r²SCAN run on arsenic vacancy near the interface between Al₂O₃ and In-terminated InAs(001), 2.0 Å from interface 1 toward the InAs bulk, top cation-terminated (001) InAs/Al₂O₃ boundary, bonds to 4 In (remark: one site in one model; one charge is only metastable; includes a wider rearrangement of the stack; not converged with the cell's size; the same calculation in HSE06 missed its lab check) finished: -2/-3 trap level above the InAs valence band edge = 0.90 eV
HSE06 ΔSCF on r²SCAN geometries run on h-BN, B–Si defect pair (B_N–Si_B), at the measured lattice, charge +1, atom: N with 2 B at 1.45 to 1.46 Å and 1 Si at 1.70 Å, 1.6 Å from the defect (remark: such values missed their lab check) finished: N 1s core-level shift (CLS) referenced to the ideal bulk crystal = 0.62 eV
harmonic transition-state theory on r²SCAN+rVV10//rev-vdW-DF2 run on the reaction CH3CH2I* → C2H5* + I* on Mo(110) precovered with 5.3 Br per nm², 1.12 nm² cell (remark: the same calculation in rev-vdW-DF2 missed its lab check on clean surfaces' barriers; the layer rearranges into a higher form than its reference, and a lower one may exist; any barrier to entering the layer is left out) finished: log10(sr) at 300 °C, with sr the reactive sticking coefficient without blocking by the layer = -0.1
r²SCAN run on a Si vacancy near the interface of pseudomorphic Ge on Si(001), 0.7 Å into the Si from interface 1, at a site bonded to 2 Ge + 2 Si (remark: one site in one model; a nearby site is lower; a lower state of another sort isn't counted; the same calculation in HSE06 missed its lab check) finished: spacing of the (q/q−1) and (q+1/q) charge transition levels, U_eff = ε(q/q−1) − ε(q+1/q), at q = -1 = 0.23 eV
r²SCAN on HSE06 geometries run on baddeleyite-type HfO₂, Al–Sn defect pair (Al_Hf–Sn_Hf), charge 0, spin 1/2, about C1 symmetry, nucleus: O with 1 Al at 2.11 Å, 1 Hf at 2.28 Å and 1 Sn at 2.28 Å, with the most spin (remark: a lower, rearranged state exists; in a test radical the isotropic part was over 25% off the all-electron value) finished: ¹⁷O Fermi contact term = -94.0 MHz, uniaxial hyperfine constant b of the oxygen-17 nucleus (A∥ = a + 2b) = -116 MHz
r²SCAN with a full core hole run on a-InGaZnO₄ obtained at a quenching rate of 270 K ps⁻¹, O atom (neighbours Ga at 1.83 Å (which has 4 O), Ga at 1.84 Å (4 O), In at 2.17 Å (5 O)), defect-free quenched configuration #6, spectral broadening 1 eV, measured ZnO peak used as the energy calibration standard (remark: not checked against measurements; a learned potential made the glass) finished: O K-edge absorption intensity at the top of peak 1 of 2 (as a cross section) = 0.98 Mb, σ_peak (O K-edge, 2nd of 2 peaks) = 1.06 Mb
RPBE-D3//r²SCAN+rVV10 run on EtOH adsorbed on diamond(111), with one H on each top C atom, molecularly adsorbed at 1.14 per nm² (remark: not checked against measurements) finished: adsorption energy (negative if bound) = -0.23 eV
B3LYP-D4/C-PCM run on third transition state (TS3) in the aqueous cleavage of the Si-Si bond of Si(SiH₃)(OH)₂-SiH₃, a cluster model of silicon, by HF₂⁻, 4 further explicit waters, etchant at 1 mol/L, associative path; at this point: Si-Si breaks finished: length of the Si–Si bond to the leaving group = 3.256 angstrom, imag. freq. (abs. value) = 56 1/cm
ωB97M-V/SMD//B3LYP-D4 run on Si–Si bond cleavage in the silicon cluster model SiH(OH)₂-SiH₃ by HF and H₃O⁺ in aqueous solution, with 3 extra water molecules treated explicitly, 1 mol L⁻¹ preassembled etchant, via an associative pathway (remark: this method missed its lab check) finished: ΔGRC relative to isolated reactants (T = 25 °C) = 16.9 kJ/mol, Gibbs activation energy ΔG‡ of TS1 measured from the separate reactants (2 H transfers with formation of the Si-F bond, 25 °C) = 65.6 kJ/mol, free energy of intermediate 1 (adduct) at 25 °C with respect to the separated reactants = 51.8 kJ/mol, Gibbs free energy of TS2 (Si–Si bond cleavage) relative to the separated reactants at 25 °C = 97.4 kJ/mol, second-intermediate free energy referenced to the free reactants (bond broken, entering group bonded to the centre, 25 °C) = 76.7 kJ/mol, Gibbs free energy of the product complex relative to the separated reactants at 25 °C = -116.8 kJ/mol
HSE06 band edges on the r²SCAN+rVV10 line-up run on wurtzite Al₀.₇₅Y₀.₂₅N(0001) film sandwiched between two W(110) electrodes under short-circuit boundary conditions, 8 ML (cation planes), zigzag-chain ordering of the minority cation, bcc W coherently strained to the film, one domain (remark: this method missed its lab check; the electrode is strained by up to 5.4%; an interface reacted) finished: Φn (P pointing away from the interface) = 0.87 eV, Φn (P pointing toward the interface) = 1.72 eV, depth of the valence-band maximum below the electrode Fermi level (P away from the interface) = 3.17 eV, hole injection barrier at the electrode to which the polarization points = 2.33 eV
PBE0-D3(BJ)/SMD//B3LYP-D4 with no outer waters run on formation of [Zr(C₇H₃NO₄)(OH)₂(H₂O)₂] from [Zr(OH)₄(H₂O)₂] and C₇H₅NO₄ in aqueous solution with release of 2 H₂O, ligand, in any protonation state: dipicolinate (remark: not checked against measurements, and ωB97M-V/SMD's mean absolute error on binding constants is 9.3 log units) finished: logarithm of the equilibrium constant (log_10 K) at 25 °C = 18.5
DD-PBE0 run on F_O in amorphous Ga-Zn oxide (Ga:Zn = 1:1), at an O position whose bonds measured 1.86 and 1.87 Å to Ga and 1.93 Å to Zn before the defect was introduced (remark: a learned potential made the glass; not checked against measurements; one site in one model) finished: Fermi level, counted upwards from the conduction band minimum, at which the ion takes two electrons and parts into a neutral O vacancy and a distant ion (charge +1) = -0.75 eV
binary-encounter-Bethe (BEB) theory on G0W0 levels//ωB97X-D3(BJ) run on gaseous BMe2(NHtBu), name: (tert-butylamino)dimethylborane (remark: not checked against measurements) finished: incident electron energy at maximum ionization cross section = 72 eV
PBEsol on HSE06 geometries run on MgO (Fm-3m), Pt on Mg's site, charge +1, spin 1/2, about D4h symmetry, nucleus: Pt with 6 O at 2.06 to 2.26 Å, part of the defect and with the most spin (remark: transition-metal guests' couplings missed their lab check; much of the isotropic part may be the PAW potential's error; the orbital term is left out, and may be large) finished: isotropic hfcc for ¹⁹⁵Pt = 55.9 MHz
PBEsol run on wurtzite BeO (P63mc), N migration by the vacancy mechanism, path: the lowest for long-range travel within one plane, on O's site, paired with a vacancy of O, charge -1 (remark: a rival form or path lies close; not checked against measurements) finished: activation volume for migration (positive when the barrier increases with pressure) = 4.5 Å³, strain derivative of the migration barrier for biaxial strain in the (001) plane (tensile positive) = -124 meV/%, min. dE_m/dε over orientations (uniaxial stress ∥ [100], tensile ε > 0) = -76 meV/%, maximum strain derivative of the migration barrier over orientations, uniaxial stress along [100] (tensile strain positive) = 14 meV/%
transition-state theory on RPBE//r²SCAN+rVV10 run on α-cristobalite SiO2(101) with 4.9 single silanols per nm², reaction O-V(NMe2)3* → O-V(NMe2)(NMeCH2)* + HNMe2 (hydrogen transfer between ligands; following O-H* + V(NMe2)4 → O-V(NMe2)3* + HNMe2; the grafted V is bonded to one O of the surface), 1.63 nm² cell (remark: not checked against measurements; the reference surface isn't in its lowest form) finished: log₁₀ of the first-order rate constant for crossing the barrier from the start of the path, in s⁻¹, at 100 °C = -9.6, log₁₀ of the first-order rate constant for crossing the barrier from the start of the path, in s⁻¹, at 200 °C = -4.9, log₁₀ of the first-order rate constant for crossing the barrier from the start of the path, in s⁻¹, at 300 °C = -1.9, log₁₀ of the first-order rate constant for crossing the barrier from the start of the path, in s⁻¹, at 400 °C = 0.3